LDA (VWN) gives a nanosheet of In₃Te₄ (indium telluride) (R3̄m, #166) (1 layer) a N(E) within ~0.2 eV of E_F of 0.203 states/eV per atom.

PBEsol gives the (100) surface of Hf5ZrN6 (C2/m) (4.8 Å film) a N(E) within ~0.2 eV of E_F of 0.661 states/eV per atom.